{"formula": "PtS2", "sg": "P-3m1", "xc": "DFT (LDA)", "heat of formation [eV atom⁻¹]": -0.55, "experiment": "formation enthalpy -26 kcal/mol (298 K)"}
{"formula": "Hg2STe", "sg": "P3m1", "xc": "DFT (LDA)", "cell volume per atom [Å^3/atom]": 29.2}
{"formula": "TiSi2O6", "sg": "C2", "case": "-2% biaxial strain in the (001) plane", "xc": "rigid-ion Morse (force field)", "cell volume per atom [Å^3/atom]": 13.8}
{"formula": "WMoO6", "sg": "Amm2", "case": "+1.12% shear strain between [010] and [001]", "xc": "hybrid DFT (HSE06)", "calculated lowest direct bandgap [eV]": 2.719}
{"formula": "YLaO3", "sg": "P3m1", "xc": "TPSS", "remark": "doubtful: it includes the strain energy of another functional's geometry", "heat of formation [eV atom⁻¹]": -3.51}
{"formula": "PtNiGeSi", "sg": "Pmn21", "case": "+1.6% biaxial strain in the (100) plane", "xc": "SCAN", "mean density of states in a window of roughly ±0.2 eV centred on E_F [states/eV per atom]": 0.311}
{"formula": "ZnCd2MgSe4", "sg": "I-4", "xc": "DFT-PBE", "CBM effective mass [m_e]": 0.11}
{"formula": "Si", "case": "sheet", "xc": "DFT-PBEsol", "average two-dimensional elastic modulus E_2D [N/m]": 70.22}
{"formula": "rhombohedral Bi", "sg": "R-3m", "case": "(0001) in-plane biaxial strain of -1%", "xc": "DFT-PBEsol", "remark": "without LO-TO splitting", "highest optical phonon frequency at Γ [cm⁻¹]": 99, "experiment": "unstrained Bi (rhombohedral, R-3m): highest zone-centre phonon 90 cm⁻¹ (single crystal, 300 K, Raman scattering)"}
{"formula": "ordered Ge0.5Si2.5N4", "sg": "Pm", "case": "(001) in-plane biaxial strain of -1%", "xc": "GFN1-xTB (tight binding)", "cell volume per atom [Å^3/atom]": 11.4}
{"formula": "Ni4Si3Ge", "sg": "Pm", "case": "+3% uniaxial strain along [100], other dimensions held", "xc": "LAK", "remark": "doubtful: the k-mesh, or the interpolation on it, may be too coarse", "mean density of states in a window of roughly ±0.2 eV centred on E_F [states/eV per atom]": 0.265}
{"formula": "HfSn3F10", "sg": "Pmmm", "case": "pressure: 12 GPa", "xc": "DFT-PBE", "cell volume per atom [Å^3/atom]": 12.4}
{"formula": "PbSi5C5Sn", "sg": "Pm", "xc": "DFT-PBEsol", "mass density [g cm⁻³]": 5.056, "mean distance to the closest neighbouring atom [angstrom]": 1.978, "cell parameter a [angstrom]": 5.336, "b [angstrom]": 3.122, "c lattice constant [angstrom]": 10.38, "lattice angle β of the conventional cell [degrees]": 91.54}
{"formula": "β-Ge3N4", "sg": "P63/m", "xc": "PBE0+D3(BJ)", "calculated lowest direct bandgap [eV]": 4.040}
{"formula": "NbVNaKO6", "sg": "Pmmm", "xc": "DFT-PBE", "mass density [g cm⁻³]": 4.222, "mean distance to the closest neighbouring atom [angstrom]": 2.084, "cell parameter a [angstrom]": 3.921, "b [angstrom]": 5.501, "c lattice constant [angstrom]": 5.506, "mean distance between the vanadium site and the 6 closest atoms [angstrom]": 1.915}
{"formula": "SiO2", "sg": "C2", "case": "(001) in-plane biaxial strain of +1.5%", "xc": "DFT-PBEsol", "CBM effective mass [m_e]": 0.58, "experiment": "SiO2 (amorphous): electron mass 0.5 m_e (film, tunnelling effective mass, thermally grown thin oxide, Fowler-Nordheim tunnelling)"}
{"formula": "Mg3SSeTe", "sg": "Imm2", "xc": "DFT-PBEsol", "Debye temperature (elastic) [K]": 234.4}
{"formula": "BeNaAgF4", "sg": "P6_3", "xc": "DFT-PBEsol", "heat of formation [eV atom⁻¹]": -2.34}
{"formula": "NbTaIn2P4Cl4", "case": "sheet", "xc": "HSE06@PBE", "remark": "doubtful", "electron affinity [eV]": 5.57}
{"formula": "ordered Mo0.5W0.5Se2", "case": "sheet", "xc": "hybrid DFT (HSE06)", "remark": "doubtful: the k-points may have missed a band edge, or a crossing of bands", "ionization potential (IP) [eV]": 5.50}
{"formula": "Ti5HfN6", "sg": "C2/m", "case": "[100] axis strained by +1.6%, remaining dimensions unchanged", "xc": "MACE-MPA-0 (machine-learned potential)", "elastic strain energy [meV/atom]": 3.616, "tension-positive uniaxial stress [GPa]": 7.070}
{"formula": "HfTaGe2Si2", "sg": "C2", "xc": "DFT-PBE", "mean distance between the tantalum site and the 10 closest atoms [angstrom]": 2.815}
{"formula": "ordered Si0.5Sn0.5", "sg": "Pm-3m", "xc": "DFT-PBEsol", "mean density of states in a window of roughly ±0.2 eV centred on E_F [states/eV per atom]": 0.517, "Fermi-surface average of v_F [10⁵ m/s]": 14.73, "energy difference ΔE with respect to the I-4m2 phase [meV/atom]": 97.10}
{"formula": "3R-MoSe2", "sg": "R3m", "case": "+1.5% biaxial strain in the (0001) plane", "xc": "DFT (LDA)", "hole effective mass m_h* harmonically averaged over directions [m_e]": 0.790, "elastic strain energy [meV/atom]": 5.872, "average of the two in-plane principal stresses (tension taken as positive) [GPa]": 3.285, "experiment": "MoSe2 (phase not stated): hole mass 0.67 m_e (monolayer, spin-resolved, lighter of two spin-split valence bands)"}
{"formula": "ordered Sc0.5In0.5N", "sg": "R-3m", "case": "-1.5% [0001] uniaxial strain", "xc": "PET-MAD-S 1.6 (machine-learned potential)", "cell volume per atom [Å^3/atom]": 11.8}
{"formula": "Li2CdGe", "sg": "Fm-3m", "xc": "DFT-PBEsol", "mean density of states in a window of roughly ±0.2 eV centred on E_F [states/eV per atom]": 0.327, "Fermi-surface average of v_F [10⁵ m/s]": 8.801}
{"formula": "RuCo2Si", "sg": "Fm-3m", "xc": "DFT-PBE", "remark": "without LO-TO splitting", "highest optical phonon frequency at Γ [cm⁻¹]": 261}
{"formula": "ZrCuH6", "sg": "R-3m", "xc": "DFT (r2SCAN)", "calculated energy gap [eV]": 0.00}
{"formula": "CaGeBr5Cl", "case": "sheet", "xc": "DFT-PBEsol", "mean distance to the closest neighbouring atom [angstrom]": 2.480, "thickness between the outermost atoms [angstrom]": 3.009, "cell parameter a [angstrom]": 6.785, "b [angstrom]": 6.855, "mean distance between the calcium site and the 6 closest atoms [angstrom]": 2.844}
{"formula": "ordered WS0.5Se1.5", "sg": "P-6m2", "case": "-3% [11-20] uniaxial strain", "xc": "GFN1-xTB (tight binding)", "elastic strain energy [meV/atom]": 10.47, "tension-positive uniaxial stress [GPa]": -6.365}
{"formula": "PtSeTe", "case": "sheet", "xc": "DFT-PBEsol", "remark": "doubtful", "ionization potential (IP) [eV]": 5.62}
{"formula": "rock salt TaC", "xc": "DFT (r2SCAN)", "remark": "without LO-TO splitting", "highest optical phonon frequency at Γ [cm⁻¹]": 534}